1. clean TiN(100), surface Ti atom (bonded to 5 N, and to N of the adsorbate; 0.1 Å below the adsorbate-free surface's top heavy atom) beside intact adsorbed NF3, coverage 0.86 per nm²: RPBE ΔSCF on r²SCAN+rVV10 geometries (remark: its lab check passed, but had no case like this; its calibration, in a metal, may not carry over; at best metastable, as a reacted form is lower) Fermi-referenced Ti 2p3/2 XPS binding energy calibrated to a single measured peak 454.73 eV